Computed values

Sn cluster of 5 atoms on β-Si₃N₄(101̄0) carrying 4.5 NH₂/nm² and 4.5 NH/nm², adsorption only, no surface reaction by r2SCAN+rVV10 (remark: this method missed its lab check) -> E(heaped or upright) − E(flat-lying) -1.15 eV
niobium cluster (n = 5) on a bare TaC(100) substrate, adsorption only, no surface reaction by GGA-PBEsol (remark: the same calculation in r2SCAN+rVV10 missed its lab check) -> E(heaped or upright) − E(flat-lying) -0.03 eV
Sn_n cluster (n = 3) on a 4H-SiC(0001) slab with all top Si atoms singly H-terminated, adsorption only, no surface reaction by r2SCAN+rVV10 (remark: this method missed its lab check) -> E(heaped or upright) − E(flat-lying) 0.02 eV
a 5-atom Pd cluster on bare RuO2(110), unreacted with the surface by RPBE (remark: the same calculation in r2SCAN+rVV10 missed its lab check; the slab's magnetism may be an artefact) -> E(heaped or upright) − E(flat-lying) -0.84 eV
4-atom Pd nucleus on a substrate-free MoS₂ monolayer with one S vacancy for every 16 top S sites, adsorption only, no surface reaction by rev-vdW-DF2 (remark: the same calculation in r2SCAN+rVV10 missed its lab check; the flat form isn't level) -> E(heaped or upright) − E(flat-lying) 0.57 eV
a 3-atom Ir cluster on α-cristobalite SiO2(101) with 2.4 OSiMe3 and 2.4 OH per nm², unreacted with the surface by r2SCAN+rVV10 (remark: this method missed its lab check; may include a change of the surface itself; an atom lies within the surface; rests on an intact structure that is metastable against reacting with the surface; the flat form isn't level) -> E(heaped or upright) − E(flat-lying) 0.34 eV
adsorbed 6-atom Fe cluster on hydroxylated monoclinic-phase HfO₂(1̄11) carrying 2.3 terminal and 2.3 bridging OH per nm², adsorption only, no surface reaction by GGA-PBEsol (remark: the same calculation in r2SCAN+rVV10 missed its lab check; rests on an intact structure that is metastable against reacting with the surface; the flat form isn't level) -> E(heaped or upright) − E(flat-lying) -1.66 eV
a 2-atom Ru cluster on monolayer MoTe2, unreacted with the surface by r2SCAN+rVV10 (remark: this method missed its lab check; rests on an intact structure that is metastable against reacting with the surface; the flat form isn't level) -> E(heaped or upright) − E(flat-lying) 0.56 eV